Computed values

Formula; Symmetry; Case; Functional; Density of states within about 0.2 eV of the Fermi level [states/eV per atom]; Drude plasma energy (mean over directions) [eV]; Resistivity times mean free path, ρλ (mean over directions) [10⁻¹⁶ Ω m²]
orthorhombic GaZnScSi; Pmmm; with the lattice vectors of ScZnGaAl; PBEsol; 0.433; 6.590; 9.733